Compound	System	Method	Remark	Result
the reaction AlH3* → AlH2* + H* on Ni(111)	-	RPBE//rev-vdW-DF2	a reactant or product has no intact minimum; further bonds break past the saddle	reaction barrier measured from the adsorbed reactant 0.04 eV; transition-state energy referenced to the vapour-phase reactant -1.65 eV
aqueous Si-O scission with HCl as the etching species (Si(OSiH$_{3}$)$_{2}$F-OSiH$_{3}$ cluster for SiO$_{2}$)	microsolvated by 3 additional H2O, c(preassociated etchant) = 1 mol/L, associative path	ωB97M-V/C-PCM//B3LYP-D4	this method missed its lab check; in ωB97M-V/SMD it lies below a neighboring minimum, so is no barrier from that side	Gibbs energy of activation Δ‡G for TS1 measured from the isolated reactants (formation of the Si-Cl bond, 25 °C) 82.2 kJ mol⁻¹
O vacancy in amorphous In–Zn–O with a cation ratio In:Zn of 5:1	independent structural model 4 with 174 atoms	DD-PBE0 + transition-state theory with r2SCAN prefactors	a learned potential made the glass; not checked against measurements; corrected for the glass's own relaxation	log D (base 10, D in cm²/s) for the +2 charge state at 100 °C -18.1; log D (base 10, D in cm²/s) for the +2 charge state at 200 °C -14.8; log D (base 10, D in cm²/s) for the +2 charge state at 300 °C -12.6; log D (base 10, D in cm²/s) for the +2 charge state at 400 °C -11.1
gas-phase formation of Zn(C$_{2}$H$_{5}$)(SiH$_{3}$) and SiH$_{3}$CH$_{2}$CH$_{3}$ from Zn(C$_{2}$H$_{5}$)$_{2}$ and Si$_{2}$H$_{6}$ by silylation	-	ωB97X-D3(BJ)	-	length of the first reactant's zinc–carbon bond undergoing reaction 1.96 Å; MBO of the reacting Zn–C bond in reactant 1 0.97; Hirshfeld charge of Zn in the first reactant 0.48 e; interatomic distance of the second reactant's Si–Si bond involved in the reaction 2.33 Å; Si-Si Mayer bond order (reacting bond, second reactant) 0.95; Hirshfeld partial charge on Si at the reaction site of the second reactant 0.2 e